With PBEsol ΔSCF on r2SCAN+rVV10 geometries, we obtain for a C atom (in C3H9NSi; bonded to 3 H and N; one of 2 alike) of the adsorbed product of the step O-SiMe2(NMe2)* + H → O-SiMe(NMe2)* + CH4 (earlier: SiMe2(NMe2)2 binds at O-H and loses NMe2 as HNMe2) on α-cristobalite SiO$_{2}$(101) slab with single (Q3) silanols at a coverage of 4.9 nm⁻² (surface coverage 0.61 nm⁻²) (remark: its lab check passed, but had no case like this; the product may have lower forms) a C 1s binding energy (referenced to the vacuum level of the adsorbate-free surface, calibrated to one measured line) of 291.17 eV.